{"formula": "non-crystalline HfO2 with an areal fluorine density of 6.7 atoms nm⁻²", "case": "reaction Mo(CO)6 → Mo(CO)5* + CO, 1.19 nm² slab cell, gas phase at 10 Pa", "xc": "transition-state theory on ωB97M-V//r2SCAN+rVV10", "remark": "not checked against measurements; one patch of a glass that a learned potential made; the slab has a lower form", "Arrhenius-form activation energy for release of the gaseous product from the surface at 250 °C [eV]": 0.28, "log10(k_des/s⁻¹) of the gaseous product at 250 °C": 12.7}